Simulation summary

Formula  Symmetry  Functional  Density of electronic states g(E) within roughly 0.2 eV on either side of the Fermi level [states/eV per atom]
HfZrSi₂  Pmn2₁, orthorhombic  DFT-PBE  0.245